Fe on Ti's site in anatase TiO2 (I41/amd) (charge -2, spin 2, about D2d symmetry, nucleus: Ti with 6 O at 1.83 to 2.00 Å, 3.75 Å from the atom with the most spin, mean of 4 alike) was studied in r2SCAN on HSE06 geometries, where its net spin on the atom (in its Voronoi cell) equals -0.001 electrons.
Within PBE0-D3(BJ)//ωB97X-D3(BJ), the gas-phase dissociative ionization e⁻ + AlF3(NCMe) → AlF3⁺ + MeCN + 2 e⁻ (NCMe: acetonitrile) (remark: not checked against measurements) is found to have a thermochemical threshold energy at 0 K of 15.34 eV.
gaseous LaBr (name: lanthanum monobromide) was studied in PBE0-D3(BJ)//ωB97X-D3(BJ) (remark: a ground state's spin is unsure; not a one-electron transition, so may not be a spectrum's first strong band), where its vertical ionization energy equals 5.68 eV.
Within r2SCAN, an O atom (bonded to 4 In; 3.65 Å from the defect) at interstitial H (charge +1; as a hydroxyl; nearest metals Zn at 2.4 Å, In at 2.7 Å, In at 2.9 Å, Zn at 2.9 Å and In at 2.9 Å) in amorphous InGaZnO4 (remark: not checked against measurements; a learned potential made the glass; includes a lasting rearrangement of the glass; without the cell's charged background, about 0.2 eV higher per unit of positive charge; with the core hole its sign may differ) is found to have an initial-state O 1s binding-energy shift (relative to its element's mean in the defect-free film) of -0.45 eV and an initial-state O 1s binding-energy shift (relative to the same atom without the defect) of -0.09 eV.
A P interstitial in tetragonal GeO₂ (μ_i = μ_i(pure element) for every species) was studied in rev-vdW-DF2 with HSE06 band edges (remark: a lower state may be missing; an unsure finite-size correction; not checked against measurements), where its formation energy with Fermi level in mid gap equals 1.92 eV and its most stable charge with Fermi level in mid gap equals 5 e.
the gas-phase oxidative addition CoCp(CO) + N2H4 → Co(NH2)2Cp(CO) was studied in PBE0-D3(BJ)//ωB97X-D3(BJ) (remark: the same calculation in ωB97M-V missed its lab check on transition metals' reaction enthalpies), where its reaction enthalpy at 298 K equals -20.5 kJ/mol.
the reaction CH₃C(C)CC(CH)CH₂* + O* → CH₂C(C)CC(CH)CH₂* + OH* on the Ru(101̄5) surface was studied in r2SCAN+rVV10//rev-vdW-DF2 (remark: not checked against measurements), where its reaction energy (each species adsorbed separately) equals -0.06 eV.
Within PBEsol on HSE06 geometries, a substitutional Cu impurity at the Zr site in monoclinic ZrO₂ (charge 0, spin 1/2, about C1 symmetry, nucleus: Zr with 7 O at 2.04 to 2.27 Å, 4.74 Å from the atom with the most spin) (remark: not checked against measurements) is found to have a quadrupole coupling eQVzz/h of ⁹¹Zr of -38.4 MHz.
Within r2SCAN+rVV10, tetragonal (P42/nmc) Hf0.5Zr0.5O2 with Sn on 6.25% of the cation sites (stress-free, one quasi-random Hf15Zr15Sn2O64 cell) is found to have an effective coordination number of Sn of 5.4, a mean bond length of Sn of 2.056 Å, an effective coordination number of Hf of 6.3, a mean bond length of Hf of 2.128 Å, an effective coordination number of Zr of 6.7 and a mean bond length of Zr of 2.156 Å.
A Zr atom (bonded to 6 O at 2.02 to 2.16 Å; 3.4 Å from the defect's centre; 3.0 Å into the orthorhombic Hf0.5Zr0.5O2 from the electrode's outer plane that the polarization points towards) at Cl on O's site (1.5 Å into the orthorhombic Hf0.5Zr0.5O2 from the electrode's outer plane that the polarization points towards) in a stack of orthorhombic Hf₀.₅Zr₀.₅O₂ capacitor with W(001) electrodes and 6.0 excess oxygen atoms per nm² was studied in r2SCAN (remark: one small model of the interface; the stack has a lower, rebuilt form; includes a wider rearrangement of the stack), where its Bader charge of Zr (ground state) equals 2.60 e and its gain of electrons on the atom with a core hole (in the bands within about 1 eV of the Fermi level) equals 0.68.
Within TASK, an O vacancy near the interface of amorphous HfO2 on amorphous InGa3Zn2O8 (4.4 Å into the amorphous HfO2 from interface 1, at a site bonded to 3 Hf) (remark: one site in one model; shallow levels aren't counted; the defect moves or rebonds away from this site; a lower structure may be missing) is found to have a stable charge across the gap of amorphous InGa3Zn2O8 of 2 e.
A surface Al atom (bonded to 3 O, and to Cl of the adsorbate; 0.4 Å above the adsorbate-free surface's top heavy atom) beside reacted BCl3 (split into BCl2 (on Al and O) and Cl (on Al)) on bare alpha-Al₂O₃ (0001) (adsorbed at an areal density of 0.73/nm²) was studied in r2SCAN on r2SCAN+rVV10 geometries (remark: other products may be lower), where its Bader charge of Al (ground state) equals 2.46 e and its Bader charge of Al (with the core hole, counting its charge) equals 2.87 e.
Within r2SCAN+rVV10, the etch step (*Ge)(*GeH)(*Si)SiF + HF(g) → (*GeH)(*Si)SiF2 + *GeH (HF breaking the Si-Ge back bond) on hydrogen-passivated Si₀.₅Ge₀.₅(100)-2×1 surface with a single H bonded to every dimer atom (scission of the 2.39 Å bond at the Si center initially coordinated by one F (1.61 Å), one Si (2.36 Å) and two Ge (2.39, 2.46 Å), 1.22 nm² cell) (remark: one random arrangement of the alloy) is found to have a length of the new Si-F bond in the product of 1.60 Å and a length of the new Ge-H bond in the product of 1.54 Å.
Within r2SCAN on r2SCAN+rVV10 geometries, one H2O molecule in glassy Si₂N₂O (remark: not checked against measurements; a learned potential made the glass; for the intact gas, which may also react with the glass; in some cells the gas reacts beyond the saddle) is found to have a barrier to permeation (highest point of the easiest path through the glass, relative to the free gas, median over 5 cells) of 2.96 eV and a barrier to diffusion (highest point of the easiest path through the glass, relative to the lowest site, median over 5 cells) of 3.38 eV.
orthorhombic V₃B₄ (Immm) (monocrystalline with (011) top facet, current flow along [100], zero surface specularity) was studied in r2SCAN + a Boltzmann size-effect model (remark: not checked against measurements; its bulk resistivity comes from a calculation that missed its lab check), where its square-wire resistivity at 295 K (5 nm wide) equals 24.2 μΩ cm, its square-wire resistivity at 295 K (10 nm wide) equals 16.1 μΩ cm and its square-wire resistivity at 295 K (20 nm wide) equals 12.1 μΩ cm.
Within LAK on r2SCAN geometries, an O atom (bonded to 3 In and 1 Zn; 2.60 Å from the defect) at interstitial H (charge -1; as H on metal; nearest metals In at 1.7 Å, Zn at 2.4 Å, Zn at 2.4 Å, Zn at 2.5 Å and In at 2.8 Å) in amorphous 3:1:2 indium-gallium-zinc oxide (remark: such values missed their lab check; a learned potential made the glass; usually not the lowest form at this charge) is found to have a quadrupole coupling C_Q of ¹⁷O of -1.15 MHz.
Ru ad-cluster of 3 atoms on Ag(111) (most favorable adsorption geometry found, cluster unreacted with the surface) was studied in PBEsol (remark: the same calculation in r2SCAN+rVV10 missed its lab check), where its binding energy per atom against isolated adatoms (positive if bound) equals 1.74 eV, its energy to detach one atom as an isolated adatom equals 2.75 eV, its energy per atom relative to the bulk metal equals 2.98 eV and its binding energy per atom against free atoms (positive if bound) equals 4.79 eV.
A Hf atom (bonded to 1 F at 2.02 Å and 5 O at 2.02 to 2.19 Å; bonded to the added F; 3.1 Å into the monoclinic HfO2(010) from the electrode's outer plane) at F on O's site (1.6 Å into the monoclinic HfO2(010) from the electrode's outer plane) in a stack of m-HfO₂(010) with TiN(001) top and bottom electrodes and 7.5 additional O atoms per nm² was studied in r2SCAN ΔSCF (remark: atoms' shifts narrowly missed their lab check; one small model of the interface; the oxide's binding energies are probably too high), where its difference of the Hf 4f binding energy from that of gaseous HfF4 (the solid's counted from the Fermi level, and the gas's from the vacuum level) equals -8.47 eV.
Within LAK on r2SCAN geometries, yttrium-doped R3m InGaZnO₄ with a dopant concentration of 3.1×10²¹ cm⁻³ (25% of the zinc sites) (crystal with separate Ga and Zn layers, neutral dopants in a periodic supercell, undoped r2SCAN lattice parameters, without SOC) (remark: not checked against measurements) is found to have a number of free electrons per dopant of 1.
the reaction MoO2(NH)Br* → MoO2NBr* + H* on Mo/N-terminated β-Mo2N(001) was studied in r2SCAN+rVV10//rev-vdW-DF2 (remark: the same calculation in rev-vdW-DF2 missed its lab check; the program warned about an electronic state), where its activation barrier from the adsorbed reactant equals 1.75 eV.
Within PBEsol on rescaled r2SCAN geometries (VASP), Sc substituting for Si at the (0001) single Shockley-type stacking fault, (3,1) in Zhdanov notation, in hexagonal SiC (P6₃mc) (4H stacking, Zhdanov indices ordered towards the Si face, total charge -1 e) (remark: not checked against measurements; uncertain by about 0.005 eV from the potential step across the fault) is found to have a segregation energy (on the site nearest the fault plane, negative if bound, from the bulk's cubic site, from the side of the polar fault on which the guest's energy is lower) of 0.189 eV and a segregation energy (on the lowest site near the fault, negative if bound, from the bulk's cubic site, from the side of the polar fault on which the guest's energy is lower) of -0.041 eV.
Within r2SCAN-D4//ωB97X-D3(BJ), the gas-phase DI process e⁻ + W(NH₂)₂ → 2e⁻ + W(NH₂)⁺ + NH₂ (remark: not checked against measurements; a ground state's spin is unsure) is found to have a thermochemical threshold energy at 0 K of 10.68 eV.
Within ωB97X-D3(BJ), gaseous TiF4(NCMe)⁻ (doublet, in loosely held pieces, anion of: (acetonitrile)tetrafluorotitanium) is found to have a Hirshfeld charge on the Ti atom of 0.47 e, a Hirshfeld charge on each F atom of -0.35 e, a Hirshfeld spin population on the Ti atom of 0.90 and a Hirshfeld spin population on each F atom of 0.02.
hexagonal PbCuY (P6₃mc) (r2SCAN-relaxed structure) was studied in PBEsol + Boltzmann transport with a constant mean free path (remark: the same calculation in r2SCAN missed its lab check; the mean Hall coefficient's sign depends on the scattering that is assumed; so anisotropic that a polycrystal's value can lie far from the mean), where its ordinary weak-field Hall coefficient at 295 K (negative if electron-like) (field along a) equals -25.0 ×10⁻¹⁰ m³/C, its ordinary weak-field Hall coefficient at 295 K (negative if electron-like) (field along c) equals 4.31 ×10⁻¹⁰ m³/C and its ordinary weak-field Hall coefficient at 295 K (negative if electron-like) (averaged over directions) equals -15.2 ×10⁻¹⁰ m³/C.
PtCl₂(CO)₂_ads + SiI₃_ads → PtCl(CO)₂_ads + SiClI₃_ads over PtSi(011) with Si termination (cell axes b < a < c) was studied in harmonic transition-state theory on r2SCAN+rVV10//rev-vdW-DF2 (remark: the same calculation in rev-vdW-DF2 missed its lab check on barriers; a bond is so stretched that an adsorbate may be little more than its pieces; a pose with a barely broken bond is lower; the path may rise further; only an estimate, as no saddle converged), where its log10 of the backward rate constant in s⁻¹ (300 °C, per site at unit coverages) equals 13.1.
an isolated pair of neutral K and Kr atoms (lowest electronic state found, relative to the separate atoms) was studied in scalar-relativistic r2SCAN (remark: not checked against measurements), where its interaction energy (0.25 Å apart) equals 7549.0 eV, its interaction energy (0.3 Å apart) equals 4927.7 eV, its interaction energy (0.35 Å apart) equals 3411.6 eV, its interaction energy (0.4 Å apart) equals 2460.9 eV, its interaction energy (0.45 Å apart) equals 1763.6 eV and its interaction energy (0.5 Å apart) equals 1278.8 eV.
Hf₀.₅Zr₀.₅O₂:Ti (Pca2₁, Ti on 12.5% of cation sites) ((001)-oriented film at 0% biaxial strain, single Hf₁₄Zr₁₄Ti₄O₆₄ special quasirandom structure) was studied in r2SCAN (remark: not checked against measurements), where its lattice constant a equals 5.266 Å, its lattice constant b equals 5.009 Å and its lattice constant c equals 5.055 Å.
the aqueous cleavage of the Si-C bond of SiF3-CH3 (a cluster model of a low-k organosilicate) by OH⁻ (3 further explicit waters, etchant at 1 mol/L, associative path) was studied in DLPNO-CCSD(T)/CBS//B3LYP-D4 plus ωB97M-V/SMD solvation (remark: this method missed its lab check), where its Gibbs energy barrier at 25 °C (largest rise from the reactants or any minimum reached first) equals 148.3 kJ/mol and its log10 of the Eyring rate per bond in s⁻¹ (25 °C, 1 mol/L of etchant) equals -13.2.
the gas-phase dissociative ionization e⁻ + GeO(OH)2 → GeO(OH) + OH⁺ + 2 e⁻ was studied in PBE0-D3(BJ)//ωB97X-D3(BJ) (remark: not checked against measurements), where its thermochemical threshold energy at 0 K equals 16.68 eV.
gaseous NbI2⁻ (quintet, anion of: niobium diiodide) was studied in ωB97X-D3(BJ), where its harmonic wavenumber (mode 2 of 4 in ascending order) equals 33 cm-1, its harmonic wavenumber (mode 3 of 4 in ascending order) equals 133 cm-1 and its harmonic wavenumber (mode 4 of 4 in ascending order) equals 233 cm-1.
Within r2SCAN, the bcc Mo(110) / fluorite PtAl2(110) junction (stacking from bottom to top, 14:4 coincidence cell, strain ≤ 2.5%, close-packed rows rotated by 14° from one crystal to the next) (remark: this method missed its lab check; an idealized interface) is found to have a work of adhesion (between the lower Mo and the upper PtAl2) of 3.33 J/m².
gaseous ZrCl3(NHMe) (name: trichloro(methylamido)zirconium) was studied in ωB97M-V without VV10//ωB97X-D3(BJ), where its dipole moment equals 3.31 D.